Simulation summary

Task: estimate the rVV10 result for Bi substituting for W (Bi$_\text{W}$) (site 2 of 2) in trigonal NbW$_2$SnS$_8$ in P3m1 (1 in every 6 substituted).
Answer: DOS within ~0.4 eV of E$_F$ 0.364 states/eV per atom

Q: What does DFT-HSE06 give for a (10-10)-oriented rhombohedral CsRb$_3$Au$_4$ surface in R-3m (8.3 Å thick)?
A: The E$_{surf}$ is 0.2 J/m^2.

Task: estimate the BEEF-vdW result for a neutral Pt-on-Zn antisite (5-fold site) in Sr2PtZn3Ga4 in P-4m2 (30-atom cell, from the pure elements) (remark: doubtful: it includes the strain energy of another functional's geometry).
Answer: E$_f$ -1.4 eV

Task: estimate the DFT-PBEsol result for P substituting for Si (P$_\text{Si}$) in tetragonal GeSiC in I-4m2 (1 in every 10 substituted).
Answer: DOS within ~0.4 eV of E$_F$ 0.168 states/eV per atom

Task: estimate the BEEF-vdW result for a neutral Mo vacancy (Vac$_\text{Mo}$) (site 1 of 2) in orthorhombic VMo$_2$TaS$_8$ in Pmm2 (supercell size: 24 atoms).
Answer: DOS within ~0.4 eV of E$_F$ 0.510 states/eV per atom, spin polarization near the Fermi level 4.64 %, M$_{tot}$ per cell 0.809 μ_B and maximum local spin moment 0.421 μ_B

Q: What does DFT-PBEsol give for a (11-20)-oriented hexagonal SrRhAs surface in P6$_3$/mmc (8.3 Å thick)?
A: The E$_{surf}$ is 1.0 J/m^2.

Task: estimate the MACE-MPA-0 (machine-learned potential) result for a neutral O vacancy (V$_\text{O}$) in tetragonal LaCu$_2$O$_4$ in I4$_1$/a (28-atom cell, μ$_i$ = μ$_i$(pure element)).
Answer: E$_f$ 2.4 eV

Task: estimate the rev-vdW-DF2 result for a (11-20)-oriented rhombohedral AlBiS$_2$ surface in R-3m (7.0 Å thick).
Answer: ionization potential 4.8 eV

Task: estimate the DFT-r2SCAN result for trigonal Nb$_2$CN in P3m1.
Answer: calculated bandgap energy 0.0 eV

Q: What does DFT-PBEsol give for a neutral Rh-on-Ir antisite (Rh$_\text{Ir}$) in tetragonal Ti$_4$IrRh in P4/mmm (supercell size: 24 atoms)?
A: The DOS within ~0.4 eV of E$_F$ is 0.602 states/eV per atom.

Task: estimate the MACE-MPA-0+D3(BJ) (machine-learned potential) result for a 2D form of monoclinic BiTe$_2$ in C2/m (1-layer-thick film).
Answer: ΔH$_f$ 0.1 eV atom⁻¹

Task: estimate the optB86b-vdW result for a (10-10) thin film of Li$_3$YAs$_2$ (thickness ≈ 11 Å, indices referred to the ordered cell, In substituted for the outermost Li).
Answer: WF 4.9 eV

Q: What does rVV10 give for Pb8Sn4S9BrSe2 in Cm (far pair) (remark: doubtful: a label or description may not fit the structure that was computed)?
A: The binding energy E$_b$ of the defect pair (negative for attraction) is 0.429 eV.

Task: estimate the SCAN result for Te substituting for I (Te$_\text{I}$) in tetragonal SrAcO$_2$I in I4mm (1 in every 5 substituted).
Answer: M$_{tot}$ per cell 1 μ_B and maximum local spin moment 0.380 μ_B

Task: estimate the optB88-vdW result for a (010)-oriented monoclinic Co$_2$AgCu$_2$Al$_5$ surface in Cm (8.0 Å thick).
Answer: DOS within ~0.2 eV of E$_F$ 0.482 states/eV per atom

Task: estimate the r2SCAN+D4 result for a (010)-oriented monoclinic Rb$_2$Cd$_2$OSe$_2$ surface in C2/m (6.4 Å thick) (remark: doubtful: it includes the strain energy of another functional's geometry).
Answer: E$_{surf}$ 0.5 J/m^2

Task: estimate the DFT-PBEsol result for a neutral Hf vacancy (4-fold site) in Hf5IrGa2 in Fmmm (32-atom cell).
Answer: DOS within ~0.4 eV of E$_F$ 0.986 states/eV per atom

Task: estimate the HISS result for tetragonal La$_2$Pd$_4$AgGa$_3$ in P-4m2.
Answer: calculated bandgap energy 0.0 eV

Q: What does r2SCAN+D4 give for a (11-20)-oriented hexagonal lithium peroxide surface in P-6m2 (9.3 Å thick)?
A: The conduction band minimum below the vacuum level is 2.2 eV.

Task: estimate the r2SCAN+SOC result for a neutral Y-on-Al antisite (Y$_\text{Al}$) in tetragonal Y$_2$PtAl in P4/mmm (32-atom cell, μ$_i$ = μ$_i$(pure element)) (remark: doubtful: it includes the strain energy of another functional's geometry).
Answer: E$_f$ 1.6 eV

Task: estimate the N12 result for beta-YF3-type gadolinium trifluoride.
Answer: maximum local spin moment 6.787 μ_B

Task: estimate the DFT-r2SCAN result for Co substituting for Ti in karrooite (MgTi2O5) in Cmcm (1 in 12) (remark: doubtful).
Answer: M$_{tot}$ per cell 5 μ_B and maximum local spin moment 3.155 μ_B

Q: What does DFT-PBEsol give for a (001) thin film of Y$_2$PtSi (thickness ≈ 7 Å, indices referred to the ordered cell) (remark: doubtful)?
A: The DOS within ~0.2 eV of E$_F$ is 0.441 states/eV per atom.

Task: estimate the N12 result for the (100) surface of Fr4OCl2 in I4/mmm (11.6 Å film).
Answer: calculated bandgap energy 0.5 eV

Task: estimate the AM05 result for Pb substituting for Sn (Pb$_\text{Sn}$) in stannite-type copper manganese tin selenide (1 in every 4 substituted).
Answer: DOS within ~0.4 eV of E$_F$ 0.247 states/eV per atom, spin polarization near the Fermi level 31.82 %, M$_{tot}$ per cell 18.67 μ_B and maximum local spin moment 4.429 μ_B

Task: estimate the SevenNet-l3i5 (machine-learned potential) result for I substituting for Te (I$_\text{Te}$) in monoclinic Pb$_4$SSe$_2$Te in P2/m (1 in every 4 substituted).
Answer: energy of substitution -0.3 eV

Task: estimate the PET-OMat-S (machine-learned potential) result for CaLaNi4Ge2 in P-6m2.
Answer: C$_{44}$ 18.23 GPa, ν$_{VRH}$ 0.318, v$_L$ (polycrystal) 4.423 km/s, isotropic aggregate V$_S$ 2.286 km/s and Θ$_D$ (elastic) 291.0 K

Task: estimate the DFT-r2SCAN result for a neutral vanadium-on-Au antisite in tetragonal V$_3$Au$_2$ in I4/mmm (supercell size: 25 atoms) (remark: doubtful).
Answer: average outward relaxation of the first-neighbor shell around the defect -0.034 Å and largest displacement of a host atom 0.059 Å

Task: estimate the DFT-r2SCAN result for the (001) surface of FeAl in Imma (8.2 Å film).
Answer: WF 4.4 eV

Task: estimate the DFT-PBEsol result for a neutral Ba vacancy in Ba2H3I in P-3m1 (24-atom cell, from the pure elements).
Answer: E$_f$ 3.4 eV

Task: estimate the vdW-DF2 result for tetragonal KAgSe in P4/nmm.
Answer: calculated bandgap energy 0.3 eV

Q: What does WC give for a (100)-oriented orthorhombic GaB$_4$As$_5$ surface in Imm2 (3.5 Å thick)?
A: The conduction band minimum below the vacuum level is 4.0 eV.